Formula & Symmetry & System & Method & Remark & Result \\
\hline
substitutional Br impurity at a lattice site 3.7 Å beneath the (110) surface of Cu & - & - & BEEF-vdW on rescaled rev-vdW-DF2 geometries & the same calculation in rev-vdW-DF2 missed its lab check on pure metals & substitution energy (Br taken from gaseous HBr minus ½ H2, Cu returned to solid Cu) 2.25 eV \\
an O vacancy in a stack of amorphous HfO2 between TaN(001) electrodes & - & 5.7 Å from the electrode's outer plane at interface 2, in the amorphous HfO2, at a site bonded to 4 Hf, 8.0×10¹³ per cm² & DFT-HSE06 & one site in one model; not checked against measurements & formation energy at the electrode's Fermi level (against O2 molecules) 6.15 eV; scavenging energy to move this site's O into the electrode (negative if favourable) (between the electrode's inner atoms) 5.62 eV; scavenging energy to move this site's O into the electrode (negative if favourable) (in a vacancy of N that the electrode already has) 4.61 eV; energy to move this site's O to the nearer interface (negative if favourable) 2.01 eV \\
clean W(110) & - & reaction SiMe3(OMe) → C4H11OSi* + H* (by C-H scission; SiMe3(OMe) = methoxytrimethylsilane), 1.13 nm² surface unit cell & optB88-vdW//r2SCAN+rVV10 & not checked against measurements & reaction energy (from the separated reactants to the adsorbed products, with the surface annealed) -1.78 eV \\
the reaction Ru(CH2CHCHCH2)(PhEt)* → Ru(CH2CHCHCH2)* + PhEt* on Ru(0001) precovered with 10.1 H per nm² & - & 1.59 nm² cell, PhEt: ethylbenzene & rev-vdW-DF2 & this method missed its lab check on clean surfaces' barriers; the barrier may be far too high, as the path may not begin at the reactant's lowest pose; the search may have missed a lower arrangement of the layer; the clean surface was searched harder than the layer & energy of the transition state less that on the clean surface, both relative to the gas 0.89 eV \\
hexagonal osmium & P63/mmc, hexagonal & freestanding 1.1-nm-thick (11-20)-oriented thin film, 8 monolayers & PBEsol + non-self-consistent spin-orbit coupling on rescaled r2SCAN geometries & the relaxation wasn't fully converged; functionals differ widely on its moments & density of states at the Fermi level 1.00 states/(eV atom) \\
non-crystalline In–Ga–Zn oxide with [In]:[Ga]:[Zn] = 2:2:1 & - & In atom (bonded to 6 O at 2.11 to 2.35 Å), melt-quench model no. 3, without defects & DFT-r2SCAN & such values missed their lab check, which had only other elements; a learned potential made the glass & quadrupole coupling C_Q of ¹¹⁵In 178 MHz; field-gradient asymmetry η 0.37 \\
Al3Sc & Pm-3m & Ga on Al's site & DFT-r2SCAN & - & relaxation volume (216-site supercell) -0.8 Å³; distance from the defect atom to the nearest Sc atom 2.87 Å; Bader charge of the Ga defect atom -1.07 e \\
interstitial H at the interface between SiO2 and Si0.75Ge0.25(001) strained to the Si lattice & - & 6.8 Å into the Si0.75Ge0.25 from interface 2, bonded to 1 Ge + 1 Si at charge +1, bonded to 1 Si at charge -1, Fermi level at the VBM of Si0.75Ge0.25, against H2 molecules & DFT-r2SCAN & one site in one model; its depth differs with its charge; not checked against measurements & formation energy (charge -1) 1.83 eV \\